First-principles data

Cl-covered Si(001)-2×1, reaction GeCl2(g) + Cl* → GeCl3* (insertion in a surface bond) at a surface Si atom, 2.36 nm² cell | transition-state theory on rev-vdW-DF2//r²SCAN+rVV10 (remark: not checked against measurements) | lg(k/s⁻¹) for passage over the barrier from the adsorbed state at 800 °C 7.6